Calculated properties

We ran RPBE//r2SCAN+rVV10 on the etch step (*O)3Si(OSi(CH3)3) + HF(g) + NH3(g) → (*O)2SiF(OSi(CH3)3) + *OH + NH3(g) (HF breaking the Si-O back bond, with NH3 as the proton's relay) on amorphous SiO₂ carrying 2.1 O-bound trimethylsilyl groups and 2.1 OH on each square nanometer (initial d(Si-O) = 1.59, 1.61, 1.65, 1.65 Å at the reacting Si, 1.61 Å bond broken, cell area 1.45 nm²) (remark: r2SCAN+rVV10 missed its lab check on barriers; a better way to the gas may need less; one patch of a glass that a learned potential made; one site of one small amorphous model) and found that its max(E_later − E_earlier) over all pairs of states on the reaction pathway, desorption included is 1.02 eV.
We ran ωB97X-D3(BJ) on the gas-phase oxidative addition Ru(C6H6) + PH3 → RuH(C6H6)(PH2) and found that its Hirshfeld charge on Ru in the product is 0.17 e.
When interstitial O next to a vacancy of Al in Al5Mo (space group R-3c) (vacancy on the 18e Al site) is calculated with LAK + defect scattering theory (remark: not checked against measurements), the direction-averaged residual resistivity per atomic percent in the dilute limit is 30.9 μΩ cm per at.%.
We ran HSE06 on r2SCAN geometries on an O atom (bonded to 1 In, 1 Ga and 2 Zn; 3.09 Å from the defect) at an O vacancy (charge 0; the missing O was bonded to 3 In and 1 Zn; nearest metals In at 1.8 Å, Zn at 2.1 Å, In at 2.3 Å, In at 2.3 Å and Ga at 3.3 Å) in amorphous multicomponent oxide with In, Ga and Zn cations in a mole ratio of 2:1:1 (remark: such values missed their lab check; a learned potential made the glass) and found that its ¹⁷O QCC (C_Q) is 4.08 MHz.
When an O atom (bonded to 1 Ga and 2 Zn; 3.09 Å from the defect) at an O vacancy (charge 0; the missing O was bonded to 2 Ga and 2 Zn; nearest metals Zn at 1.6 Å, Zn at 1.6 Å, Ga at 1.9 Å, Ga at 2.5 Å and Ga at 3.5 Å) in amorphous Ga-Zn oxide (Ga:Zn = 2:1) is calculated with LAK on r2SCAN geometries (remark: such values missed their lab check; a learned potential made the glass), the ¹⁷O QCC (C_Q) is 4.99 MHz.
When the second transition state of NH₃-aided water attack on the silicon nitride model cluster Si(NHSiH₃)(OH)₂-NHSiH₃ in aqueous solution (Si–N cleavage pathway) (3 further explicit waters, etchant at 1 mol/L, associative path; at this point: H transfer) is calculated with B3LYP-D4/C-PCM, the silicon–nitrogen separation along the bond to the leaving group is 1.924 angstrom and the magnitude of the unstable-mode frequency is 1119 cm-1.
When Al(CH₃)Cl₂(a) → Al(CH₃)Cl(a) + Cl(a) on the Co(0001) facet is calculated with r2SCAN+rVV10//rev-vdW-DF2 (remark: this method puts whole depositions too far uphill; a bond is so stretched that an adsorbate may be little more than its pieces), the energy change of the surface reaction, each species adsorbed on its own is -0.09 eV.
We ran rev-vdW-DF2 on MoCl5 adsorbed on Si-terminated tetragonal MoSi2(112) precovered with 5.6 I per nm² (1.24 nm² cell) (remark: this method missed its lab check on clean surfaces; the surface itself rearranges; the layer rearranges into a higher form than its reference, and a lower one may exist; the search may have missed a lower arrangement of the layer) and found that its chemisorption or physisorption energy (negative if bound) is -1.12 eV.
When gaseous ZnEtBr (name: bromo(ethyl)zinc) is calculated with binary-encounter-Bethe (BEB) theory on G0W0 levels//ωB97X-D3(BJ) (remark: not checked against measurements), the total electron impact ionisation cross-section at 12 eV is 0.680 Å², the total electron impact ionisation cross-section at 15 eV is 2.39 Å², the total electron impact ionisation cross-section at 20 eV is 5.39 Å², the total electron impact ionisation cross-section at 30 eV is 9.50 Å², the total electron impact ionisation cross-section at 50 eV is 12.7 Å² and the total electron impact ionisation cross-section at 70 eV is 13.3 Å².
When a surface Si atom (bonded to 3 Si, and to C of the adsorbate; level with the adsorbate-free surface's top heavy atom) beside the adsorbed product of the step Si-H* + CoCp2 → Si-C5H5* + CoH(C5H5) on Si(100)-(2×1):H with H–Si–Si–H dimers (θ = 0.85 nm⁻²) is calculated with PBEsol ΔSCF on r2SCAN+rVV10 geometries (remark: the product may have lower forms), the EB(Si 2p3/2) (adsorbate-free surface E_vac = 0, calibrated to one experimental line) is 104.37 eV and the ΔEB(Si 2p3/2) relative to the substrate line is 0.37 eV.
We ran harmonic transition-state theory on r2SCAN+rVV10//rev-vdW-DF2 on the reaction SiH3CH3* → CH3* + SiH3* on Si-terminated MnP-type RhSi(011) (axes b < a < c) precovered with 8.8 CH3 per nm² (1.58 nm² cell) (remark: the same calculation in rev-vdW-DF2 missed its lab check on clean surfaces' barriers; the layer has a lower arrangement that the search missed; counts from the reactant's rearranged layer; the top may be too high, as its layer is in a higher form than the reactant's; the search may have missed a lower arrangement of the layer; only an estimate, as no saddle converged) and found that its base-10 logarithm of the reaction probability per incident gas molecule at 300 °C, if not blocked by the layer is -32.6.
We ran transition-state theory with Eckart tunneling on PW6B95-D3(BJ)//ωB97X-D3(BJ) on the gas-phase ligand exchange Cu(dmap)2 + Al(CH3)2Cl → Cu(dmap)Cl + Al(dmap)(CH3)2 (dmap: 1-dimethylamino-2-propoxide) (remark: not checked against measurements; in ωB97M-V at 300 °C it's limited by collisions, so only an upper bound; overstated, as the saddle lies below the reactants; the pair may be trapped as a complex) and found that its decadic logarithm of the reaction rate constant in cm³ per molecule per second at 100 °C in the high-pressure limit is -9.6, its decadic logarithm of the reaction rate constant in cm³ per molecule per second at 200 °C in the high-pressure limit is -9.5, its decadic logarithm of the reaction rate constant in cm³ per molecule per second at 300 °C in the high-pressure limit is -9.5 and its decadic logarithm of the reaction rate constant in cm³ per molecule per second at 400 °C in the high-pressure limit is -9.5.
When B substituted at the Nb position in non-crystalline Ni₆₀Nb₄₀ (mean of the per-site values) is calculated with PBEsol on r2SCAN geometries (remark: not checked against measurements; a learned potential made the glass; only 2 sites gave a value), the E_sub (vs. bulk B and bulk Nb) is 1.24 eV.
We ran RPBE//r2SCAN+rVV10 on the reaction GaCl(g) + H* → GaHCl* (insertion in a surface bond) at a surface N atom on H-terminated GaN(0001̄) (0.75 ML H coverage, 1.05 nm² surface cell) (remark: not checked against measurements) and found that its ΔE‡ (from the adsorbed state) is 1.77 eV, its energy of the transition state above the separated reactants is 1.11 eV and its Ea,rev is 1.09 eV.
When the polar orthorhombic Pca21 phase of HfO₂ codoped with nitrogen on 1.56% and hydrogen on 1.56% of the anion sites (stress-free Hf₃₂O₆₂NH supercell, uniform ferroelectric switching through the tetragonal phase) is calculated with r2SCAN+rVV10, the volume per cation at the transition state is 33.09 Å³ and the calculated electronic band gap (at the transition state) is 4.69 eV.
When a Si atom (in a molecule with no bond to the surface; bonded to 4 O) of intact adsorbed Si(OEt)4 on β-Si3N4(0001) with 6.0 NH2 and 6.0 NH per nm² (coverage 0.67 per nm²) is calculated with PBEsol ΔSCF on r2SCAN+rVV10 geometries (remark: not checked against measurements), the core-level Si 2p3/2 binding-energy shift (relative to Si bonded to 4 O in gaseous Si(OEt)4) is -0.64 eV.
When a surface Zr atom (bonded to 6 O, and to I of the adsorbate; 1.5 Å below the adsorbate-free surface's top heavy atom; one of 2 alike) beside intact adsorbed HfI4 on OH-terminated m-ZrO₂(1̄11) (4.5 bridging OH nm⁻²) (θ = 0.75 nm⁻²) is calculated with r2SCAN on r2SCAN+rVV10 geometries (remark: a bond of the surface opens), the Q_Bader of Zr (ground state) is 2.62 e, the net Bader charge of the core-ionized zirconium atom, core-hole charge included is 2.63 e and the initial-state ΔBE(Zr 3d5/2) range across like atoms (max − min) is 0.05 eV.
We ran CCSD(T)//ωB97X-D3(BJ) on the gas-phase oxidative-addition pathway from IrCl(CO)₃ + HI to IrHClI(CO)₃ (remark: the same calculation in ωB97M-V missed its lab check on activation energies; its basis overbinds saddles with such heavy atoms, so the barrier is probably too low) and found that its activation enthalpy ΔH‡ at 298 K for the singlet pathway from isolated reactants is 18.4 kJ mol⁻¹.
We ran HSE06 on r2SCAN geometries on an In atom (with a share of the trapped electrons; neighbours O at 2.10, 2.17 and 2.23 Å; nearest metal Zn at 2.71 Å; 3.84 Å from the defect) at interstitial H (charge -1; as a hydroxyl; nearest metals Zn at 2.4 Å, Zn at 2.4 Å, Zn at 2.5 Å, In at 2.5 Å and In at 3.1 Å) in a-InZnO (In:Zn = 5:1) (remark: such values missed their lab check, which had only other elements; a learned potential made the glass; metals trap two of the electrons, and in HSE06 such forms are almost never as stable as charge +1; includes a lasting rearrangement of the glass) and found that its ¹¹⁵In quadrupole coupling C_Q (eQV_zz/h) is -352 MHz and its asymmetry ηQ of the quadrupole coupling tensor is 0.49.
We ran r2SCAN+rVV10 on an isolated Co adatom on the bare InAs(110) surface (remark: this method missed its lab check on metal adatoms; the adatom is only metastable, as it can enter the surface; the adatom is metastable, as it's lower once it enters or rearranges the surface; it lies within the top layers, so is no ordinary adatom) and found that its adsorption energy relative to the free atom (negative = bound) is -2.693 eV.
We ran RPBE on r2SCAN geometries on vanadium diffusion by exchange with a vacancy in Ru₂Al₃ (space group I4/mmm, no. 139) (replacing ruthenium, with a ruthenium-site vacancy as its partner) (remark: the same calculation in r2SCAN missed its lab check; an upper bound) and found that its diffusion activation energy at constant vacancy concentration is 2.82 eV.
When 3-atom Sn nucleus on a Pt(111) substrate (most stable 3D or vertical isomer) is calculated with r2SCAN+rVV10 (remark: the program warned about an electronic state), the closest Sn···Sn contact within the cluster is 2.89 angstrom, the distance to the nearest surface Pt atom is 2.59 angstrom, the overall charge state of the cluster from Bader charge analysis is 1.52 e, the ms of the cluster (Hirshfeld, net) is 0.8 Bohr magnetons and the adhesion energy of the cluster to the support, without cluster relaxation energy (positive = attractive) is 7.65 eV.
We ran harmonic transition-state theory on optB88-vdW//rev-vdW-DF2 on C₆H₆* → CHCHCHCHCHCH* on Ir(100) (remark: the same calculation in rev-vdW-DF2 missed its lab check on barriers) and found that its 200 °C forward rate constant, log10(k/s⁻¹) is -3.5, its 300 °C forward rate constant, log10(k/s⁻¹) is -0.6, its 400 °C forward rate constant, log10(k/s⁻¹) is 1.4, its log10 kr (s⁻¹) for the reverse reaction at 300 °C is 1.9 and its log10 of the reaction probability per gas-surface collision at 300 °C is 0.0.
We ran G0W0@ωB97X-D3(BJ)//ωB97X-D3(BJ) on gaseous Si(vinyl)F (name: fluoro(vinyl)silicon) and found that its negative of the energy of occupied level 7 relative to vacuum, counted from the highest, degenerate levels grouped is 16.6 eV, its negative of the energy of occupied level 8 relative to vacuum, counted from the highest, degenerate levels grouped is 18.0 eV and its negative of the energy of occupied level 9 relative to vacuum, counted from the highest, degenerate levels grouped is 19.7 eV.